Task: estimate the r2SCAN+rVV10 on rescaled PBEsol geometries result for cleavage through a sheet of Hf on Co sites in the (0001) plane of cobalt (Co) (space group P6₃/mmc) (Hf coverage 4.78 atoms nm⁻² or 1 per 4 primitive 1×1 cells, no net cell charge, cleavage through a 1.98 Å interlayer gap) (remark: not checked against measurements).
Answer: change in unrelaxed cleavage energy per Hf atom with respect to the pristine crystal -0.20 eV, ideal cleavage strength (rigid separation, estimated at the opening where the PBEsol stress peaks) 34.0 GPa and estimated change in peak cohesive stress (σ_max − σ_max,pure)/σ_max,pure at the PBEsol peak-traction opening -7.8 %